## 2H-Si (10-11), 10.3 Å film, hydrogen-capped
PET-MAD-S 1.6 (machine-learned potential) results
γ (relative to bulk and molecular H2): 0.387 J/m²

## ordered Si0.5Sn0.5 (001) (Fmmm), 5.5 Å film, hydrogen-capped
SevenNet-0 (machine-learned potential) results
γ (relative to bulk and molecular H2): 0.899 J/m²

## Sn2SiGe3 (100) (I-4m2), 6.3 Å film, hydrogen-capped
r²SCAN results
γ (relative to bulk and molecular H2): 0.327 J/m²

## α-Sn (311), 7.9 Å film, hydrogen-capped
r²SCAN results
γ (relative to bulk and molecular H2): 0.594 J/m²

## Ge5Si (001) (P21), 11.8 Å film, hydrogen-capped
HSE06 results
remark: doubtful: the cells may differ in a second way, such as a distortion that only some of them made, so their differences needn't come from the stated change
γ (relative to bulk and molecular H2): 0.320 J/m²

## GeSi5 (010) (P2/c), 10.9 Å film, hydrogen-capped
HSE06 results
remark: doubtful: the cell's symmetry or starting geometry may have kept it from a lower structure
γ (relative to bulk and molecular H2): 0.530 J/m²

## Si3Ge2Sn (100) (I-4m2), 6.0 Å film, hydrogen-capped
r2SCAN+SOC results
remark: doubtful: it includes the strain energy of another functional's geometry
γ (relative to bulk and molecular H2): 0.227 J/m²

## Sn2GeSi (P21/m), (010) surface, 8.6 Å film, hydrogen-capped
LDA results
remark: doubtful: it includes the strain energy of another functional's geometry
γ (relative to bulk and molecular H2): 0.328 J/m²